First-principles data

hexagonal KAcO2 (space group P6_3/mmc, no. 194) / r2SCAN / magnetization M: 0.00 μB/atom
Sn3Ir2Te3 (space group R-3) / r2SCAN+rVV10 / magnetization M: 0.00 μB/atom
TlI-type silver chloride (space group Cmcm, no. 63) / r2SCAN / magnetization M: 0.00 μB/atom
monoclinic Ti2O3(TeO3) (space group P2_1, no. 4) / r2SCAN+D4 / magnetization M: 0.00 μB/atom
Ra2LuSbO6 (space group Fm-3m) / r2SCAN / magnetization M: 0.00 μB/atom
tetragonal magnesium tin nitride (space group P-4m2, no. 115) / HSE06 / magnetization M: 0.00 μB/atom
NaPF6 (space group P63) / r2SCAN+rVV10 / magnetization M: 0.00 μB/atom
monoclinic La6Ge2I3Br4 (space group C2/m, no. 12) / r2SCAN+rVV10 / magnetization M: 0.00 μB/atom
rhombohedral CaScAl4 (space group R-3m, no. 166) / r2SCAN / magnetization M: 0.00 μB/atom
orthorhombic PrReOsB2 (space group Fdd2, no. 43) / r2SCAN (remark: 4f moments left out) / magnetization M: 0.00 μB/atom
KTaN2 (space group P4/nmm) / r2SCAN / magnetization M: 0.00 μB/atom
tetragonal Na2ZnSi5 (space group I-42d, no. 122) / PBE / magnetization M: 0.00 μB/atom
hexagonal ZrAl3C3 (space group P6_3/mmc, no. 194) / r2SCAN+rVV10 / magnetization M: 0.00 μB/atom
Ca2MnCdSb2F2 (space group P-4m2) / r2SCAN / magnetization M: 0.00 μB/atom
K2NiSe2 (space group Immm) / r2SCAN+rVV10 / magnetization M: 0.00 μB/atom
rhombohedral ScZrMoTc3 (space group R3m, no. 160) / r2SCAN / magnetization M: 0.00 μB/atom
monoclinic TlGeI2Cl (space group Pc, no. 7) / r2SCAN+rVV10 / magnetization M: 0.00 μB/atom
orthorhombic Ca2MgAl2 (space group Immm, no. 71) / r2SCAN / magnetization M: 0.00 μB/atom
NiRuP4 (space group P21) / r2SCAN / magnetization M: 0.00 μB/atom
monoclinic AlTh2TaO8 (space group P2, no. 3) / r2SCAN / magnetization M: 0.00 μB/atom
sulvanite Cu3NbSe4 (space group P-43m) / HSE06 / magnetization M: 0.00 μB/atom
Cs2UO2I4 (space group C2/m) / r2SCAN / magnetization M: 0.00 μB/atom
K2LaO2 (space group P-3m1) / PBE / magnetization M: 0.00 μB/atom
hexagonal CsBr3Cl2 (space group P6_3/mmc, no. 194) / r2SCAN+rVV10 / magnetization M: 0.00 μB/atom